Computed values

Task: estimate the r2SCAN+SOC result for Ca₂Pd₂Ge(010) surface [#15] (11.2 Å film).
Answer: computed energy gap 0.0 eV

Task: estimate the PET-OMat-S (machine-learned potential) result for TiMnRhGe(110) surface [#216] (12.6 Å film).
Answer: γ_surf 1.8 J/m^2

Task: estimate the r2SCAN result for SrAuAs(110) surface [#109] (7.7 Å film).
Answer: computed min. direct gap 0.666 eV

Q: What does LDA give for Ga3AlIn2Sb3As3 [P1] (remark: doubtful: it includes the strain energy of another functional's geometry)?
A: The energy relative to the composition-weighted average of GaInSbAs and GaAlSbAs in their Pmm2 forms is 0.886 meV atom⁻¹.

Q: What does vdW-DF2 give for a copper substitutional on palladium (CuPd) (4-fold site) in La₂Pd₃AgP₄ [#21] (1 in 9)?
A: The electronic DOS in a window of about ±0.4 eV centered on the Fermi energy is 0.401 states/eV per atom.

Q: What does vdW-DF3-opt1 give for a selenium substitutional on nitrogen (SeN) in Ge₂N₂O [#36] (1 in 16) (remark: doubtful: it includes the strain energy of another functional's geometry)?
A: The substitutional energy is 2.8 eV.

Q: What does SCAN+rVV10 give for an indium substitutional on tantalum (InTa) in A15 Ta₃Sn (1 in 24)?
A: The electronic DOS in a window of about ±0.4 eV centered on the Fermi energy is 0.749 states/eV per atom.

Q: What does PET-OMat-S (machine-learned potential) give for an indium substitutional on germanium (InGe) in GeSi₁₁ [#146] (1 in 4)?
A: The substitutional energy is 1.1 eV.

Task: estimate the HISS+SOC result for a (010) surface slab of Li₂TlCl₃ (about 8 Å thick (on the ordered crystal's own axes), with In for the outermost Tl).
Answer: electron affinity 2.8 eV

Task: estimate the PBEsol result for CrGeO4 [I41md].
Answer: speed of sound (shear waves, polycrystal) 4.819 km s⁻¹ and Debye temperature from elastic constants 758.1 K

Task: estimate the HSE12 result for K₂YO₆I(110) surface [#225] (8.7 Å film).
Answer: computed min. direct gap 3.628 eV

Q: What does MS0 give for a (110) film of InGaAs2 (about 8 Å thick, with Sb for the outermost As)?
A: The VBM depth below vacuum is 4.5 eV.